Calculated properties

| crystal | method | remark | result |
|---|---|---|---|
| I-42d ZnGeP2(110) on P21/m ZrSe3(001) | r2SCAN+rVV10 | - | work of separation W_sep 0.326 J/m2; minimum distance across the interface d_min 3.09 Å; potential step due to the interface dipole 0.364 eV |
| tellurium in copper | DFT-r2SCAN | - | stacking-fault energy slope -9.82 mJ/m² per at.%; pure-metal stacking-fault energy 51.1 mJ/m²; ΔV per solute atom 13.4 Å³ |
| orthorhombic La2TiO5 | DFT-r2SCAN | - | E_form -3.68 eV per atom |
| cubic Ca2Ta2O7(100)/SiO2(001) (P4_12_12) heterojunction | r2SCAN+rVV10 with HSE06 band edges | - | VBO (Ca2Ta2O7 − SiO2) 3.13 eV; CBO (Ca2Ta2O7 − SiO2) -0.710 eV |
| cubic Al(111) grown on hexagonal Be(0001) | r2SCAN+rVV10 | - | work of separation W_sep 2.11 J/m2; minimum distance across the interface d_min 2.36 Å; contact potential difference (CPD) -1.31 eV |
| tetragonal MoSi2(110) grown on hexagonal Ru(0001), coincidence cell 2 | r2SCAN+rVV10 | - | work of separation W_sep 5.33 J/m2; minimum distance across the interface d_min 2.36 Å; contact potential difference (CPD) -0.912 eV |
| ZrNI on ZrNCl | r2SCAN+rVV10 with HSE06 band edges | this method failed a lab check: barrier for holes | VBO (ZrNCl − ZrNI) -2.06 eV |
| Im-3m Li(100) on Fm-3m VN(100) | r2SCAN+rVV10 | - | work of separation W_sep 1.74 J/m2; minimum distance across the interface d_min 1.89 Å; contact potential difference (CPD) -0.681 eV |